* monoclinic HfO2 (P21/c), Ca on Hf's site next to interstitial H, charge 0, spin 1/2, about C1 symmetry, nucleus: O with 1 H at 1.78 Å, 2 Hf at 2.02 to 2.07 Å and 1 Ca at 2.24 Å, 2.76 Å from the atom with the most spin: DD-PBE0 on HSE06 geometries (remark: this charge is never the stable one) ¹⁷O isotropic hyperfine coupling constant -3.90 MHz, ¹⁷O dipolar hyperfine coupling T (A∥ = a_iso + 2T) -3.47 MHz, ¹⁷O CQ 1.70 MHz, atomic spin population (Voronoi partitioning) 0.018 electrons
* alpha-Al2O3 (R-3c), interstitial Ir, charge +2, spin 1/2, about Ci symmetry, nucleus: O with 4 Al at 1.90 to 2.15 Å and 1 Ir at 2.03 Å, 2.03 Å from the atom with the most spin, mean of 4 alike: PBEsol on HSE06 geometries ¹⁷O isotropic hyperfine coupling constant -3.40 MHz, ¹⁷O dipolar hyperfine coupling T (A∥ = a_iso + 2T) -1.71 MHz, ¹⁷O CQ -4.12 MHz, atomic spin population (Voronoi partitioning) 0.007 electrons